- monoclinic CaGeCl4 (No. 12): DD-RSH-CAM calculated smallest direct gap 5.159 eV
- Pb2CdS3 (I4/mmm): HSE06 calculated smallest direct gap 1.525 eV
- monoclinic AlLaCaS4 (No. 11): HSE06 calculated smallest direct gap 2.856 eV
- orthorhombic ordered Fe2Si1.5Ge1.5 (No. 21), +1.5% [001] uniaxial strain: revTPSS calculated smallest direct gap 0.207 eV
- monoclinic Hg2Cd4SeTe5 (No. 8): r2SCAN calculated smallest direct gap 0.430 eV
- trigonal Cd2SrN2 (No. 164): HSE06 calculated smallest direct gap 0.470 eV, orientationally averaged effective hole mass (harmonic average) 0.184 m_0
- rhombohedral ScNaTe2 (No. 166): HSE06 calculated smallest direct gap 2.155 eV, orientationally averaged effective hole mass (harmonic average) 0.293 m_0
- triclinic C5H5NO3 (No. 2): HISS calculated smallest direct gap 5.168 eV
- rhombohedral MgH12TeO9 (No. 146): TASK calculated smallest direct gap 5.656 eV
- Rb2K2AgAuSb2 (Pm): revM11 calculated smallest direct gap 5.702 eV
- monoclinic UCs2O2I4 (No. 12): TPSSh calculated smallest direct gap 2.049 eV
- orthorhombic CO2 (No. 60): SCAN+rVV10 calculated smallest direct gap 7.084 eV